crystal & case & theory & remark & integrated IR absorption intensity per cell, polarised along the surface normal [km/mol] \\
\hline
silylated amorphous SiO2 at coverages of 2.1 nm⁻² for OSi(CH3)3 and 2.1 nm⁻² for OH & band of the antisymmetric Si-C stretch of CH3 bonded to Si (mixed with the rock of CH3 bonded to Si; 5 modes per cell), cell covering 1.5 square nanometres & GGA-PBEsol & not checked against measurements; one small patch, and a learned potential made the glass; less sure, as it couples to atoms that were held & 2.9 \\
bare Si(111)-2×2 with adatoms & band of the scissor of PH2 bonded to Si (one mode per cell) at the reacting site after the step PH3(g) → PH2* + H* (at an adatom and the nearest rest atom (bare Si and bare Si)), cell covering 1.5 square nanometres & rev-vdW-DF2 & not checked against measurements; the product may have lower forms & 1.3 \\